- SrTiO₃–CaZrO₃ perovskite superlattice with (111) orientation, alternating 1 and 1 cation planes, zero stress: HSE06 on r2SCAN+rVV10 geometries (remark: not checked against measurements) energy relative to 0.5 perovskite SrTiO3 + 0.5 perovskite CaZrO3 123.5 meV per formula unit